Computed values

formula  system  functional  remark  QCC C_Q for Zn-67 [MHz]
amorphous InGaZnO4  Zn atom (bonded to 4 O at 1.94 to 1.99 Å), defect-free, quenched sample 7  HSE06 on r2SCAN geometries  such values missed their lab check; a learned potential made the glass  17.7